First-principles data

Compound  Space group  System  Theory  Remark  Result
Y2Ni2In  Cmmm  -  phonons alone in r2SCAN, at 300 K  -  electronic mean free path ℓ at room temperature 8.57 nm; ρph(300 K) from r2SCAN with any SOC correction 17.48 uOhm cm
SiTeSe  P21/c  -  r2SCAN+D4  -  r2SCAN phonon thermal conductivity in the a direction at room temperature from Boltzmann transport theory 0.67 W/(m K); b-axis κl at room temperature obtained by solving the BTE with the r²SCAN functional 1.36 W/(m K); c-axis lattice thermal conductivity at room temperature from the Boltzmann transport equation with r2SCAN 2.20 W/(m K); four-phonon scattering fraction for heat-carrying modes at room temperature from the Boltzmann transport equation with r2SCAN 14.5 %; phonon mean free path at which the normalized cumulative κL reaches 0.5 (BTE with r2SCAN, T = 300 K) 16.3 nm; isotopically pure average lattice thermal conductivity at room temperature (r2SCAN, BTE) 1.40 W/(m K)
Cd3BeSe4  P-43m  -  r2SCAN meta-GGA  -  average volume per atom 25.4 Å³/atom
Zr12Tl3Sn  Pmmm  -  r2SCAN meta-GGA  -  modulus of rigidity (G) 53 GPa; modulus of elasticity 136 GPa
ZrHf4C4  I4/m  (0 0 1)-oriented surface  r2SCAN meta-GGA  -  surface energy per unit area 1.86 J/m^2
B2 CsCl  -  (1 1 0)-oriented surface  r2SCAN meta-GGA  -  surface energy per unit area 0.19 J/m^2
SmAsTe  Pnma  -  HSE06 hybrid DFT  4f levels left out  computed minimum direct band gap 0.52 eV
TaZr3C4  Pm-3m  -  r2SCAN meta-GGA  -  root-mean-square Fermi speed ⟨v_F²⟩^(1/2) 7.88 10⁵ m/s; ωp,a 5.03 eV; b-axis plasma energy ħω_p 5.03 eV; c-axis plasma energy ħω_p 5.03 eV